DFT results

Within HSEsol, orthorhombic HfNBr (Pmmn) is found to have a theoretical minimum direct band gap of 3.16 eV, a ρ of 6.93 g/cm^3 and an energy relative to the most stable decomposition products of 17 meV per atom.
tetragonal RaCu2S2 (I4/mmm) was studied in HSE06 hybrid DFT, where its theoretical minimum direct band gap equals 1.66 eV.